compound; space group; case; theory; remark; result; measured
Mn2Sn3O8; C2/m; (31-1) surface, ending in O over SnO2, from the bulk band edges; r2SCAN+U; -; VBM depth below vacuum 5.90 eV; -
Ba2SrWO6; R-3; La on Sr's site, in the growth that favours it most; r2SCAN with HSE06 band edges; further charges may be stable; formation energy with the Fermi level at midgap -1.57 eV; -
Be₅Te₃Se₂; #119; selenium on the tellurium site, 4f (0, 0.5, 0.64), growth limit minimizing the defect's ΔHf; r2SCAN with HSE06 band edges; -; formation energy with the Fermi level at midgap 0.05 eV; -
CsTa(PO4)2; C2/m; (11-2) surface, ending in 2 O over O, from the bulk band edges; HSE06 hybrid DFT; -; EA 3.96 eV; -
laurionite-type lead hydroxyiodide; -; nitrogen replacing oxygen; r2SCAN with HSE06 band edges; -; full width at half maximum of the emission band at 300 K for electron capture at charge 0 0.44 eV; -
MgCr₂O₄ (magnesium chromite); #227; (100) facet, terminated by half a plane of Cr over 2 O; r2SCAN+U; -; shift of the outer Cr atoms toward the vacuum, relative to the slab midplane -0.41 angstrom; -
Ta₂V₀.₂₅Mg₀.₇₅O₆; #136; configurationally random alloy; r2SCAN+U; -; "⟨dNN(V–O)⟩ 2.12 angstrom; ⟨dNN(Mg–O)⟩ 2.10 angstrom"; -
Ca₂Si₅N₈(110) surface; #9; terminated by SiN (out of SiN₂) over N, from the bulk band edges; HSE06 hybrid DFT; -; VBM depth below vacuum 6.03 eV; -
fluorite-type calcium fluoride; -; interstitial silicon diffusion, charge state +4; HSE06 hybrid DFT; "8 of the search's elastic bands or relaxations gave no result, which could hide a lower path; r2SCAN's barrier changed by -0.53 eV from the smaller supercell to the larger, so it may not be converged in the cell's size; Not every hop of the path was converged in the final supercell; The lowest form's or the saddle's largest moves, in the smaller cell and then in HSE06, add up to over 0.8 Å, so HSE06's value is less sure"; migration energy (Em) for three-dimensional transport 1.78 eV; -
diindium pentatelluride(I); -; -; r2SCAN+rVV10; -; heat of formation -0.31 eV/atom; In2Te5 (phase not stated): formation enthalpy -175.3 kJ/mol, or -0.2596 eV/atom (298.15 K)
CuBiS₂(001) surface; #62; terminated by S over Cu; r2SCAN+rVV10; -; azimuthally averaged tensile surface stress 0.0 N/m; -
MgSe₂O₅ (magnesium diselenite); #60; vacancy on the magnesium sublattice; r2SCAN with HSE06 band edges; -; full width at half maximum of the emission band at 300 K for electron capture at charge -1 0.72 eV; -
Bi5Cu4S10; C2/m; (001) surface, ending in S over Cu; r2SCAN meta-GGA; -; shift of the outer S atoms toward the vacuum, relative to the slab midplane -0.20 angstrom; -
CuScHfSe4; Imma; Zr on Sc's site; r2SCAN with HSE06 band edges; further charges may be stable; "E(+/0) - E_VBM 0.58 eV; donor ionization energy (+/0) 0.01 eV"; -
chalcopyrite AlInAs₂; #122; hydrogen in an interstitial position, growth conditions giving the lowest defect formation energy; r2SCAN+rVV10 with HSE06 band edges; -; "formation energy in the +1 charge state with the Fermi level at the valence band maximum 1.08 eV; formation energy in the -1 charge state with the Fermi level at the valence band maximum 2.96 eV"; -
CoNb2O6; Pbcn; (010) surface, ending in 6 O over Co; r2SCAN+U; -; surface energy 0.98 J/m^2; -